DFT results

HSE06 on r2SCAN geometries gives a Zn atom (bonded to 4 O; 2.33 Å from the defect) at interstitial H (charge -1; as a hydroxyl; nearest metals Zn at 2.3 Å, In at 2.4 Å, Zn at 2.4 Å, Zn at 2.5 Å and Zn at 2.8 Å) in a-InGaZnO4 (remark: such values missed their lab check; a learned potential made the glass; it may ionize in a larger cell; metals trap two of the electrons, and in HSE06 such forms are almost never as stable as charge +1; includes a lasting rearrangement of the glass) a ⁶⁷Zn quadrupole coupling constant (C_Q) of 28.9 MHz.